Crystal & Space group & Method & Atomic volume [Å³ per atom] \\
\hline
tetragonal Al$_2$Ni$_3$PdHf$_2$ & P-4m2, No. 115 & DFT (PBEsol) & 14.3 \\